Computed values

| crystal | system | theory | remark | quadrupole coupling C_Q of ¹⁷O [MHz] | field-gradient asymmetry η |
|---|---|---|---|---|---|
| a-InGaZnO4 | O atom (bonded to 1 In, 1 Ga and 1 Zn; 1.81 Å from the defect) at an O vacancy (charge +2; the missing O was bonded to 2 In, 1 Ga and 1 Zn; nearest metals Ga at 2.1 Å, In at 2.4 Å, Zn at 2.6 Å, In at 2.8 Å and Zn at 3.2 Å) | DFT-r2SCAN | such values missed their lab check; a learned potential made the glass; includes a lasting rearrangement of the glass | 4.23 | 0.79 |